Computed values

[r2SCAN+rVV10] H-saturated Si(100)-2×1 (two H per dimer, one on each Si), reaction Si-H* + BEt3 → Si-BEt2* + C2H6 (ligand exchange on a hydrogen-ended surface), in-plane supercell area of 1.18 nm²: length of the new B-Si bond in the product = 2.03 Å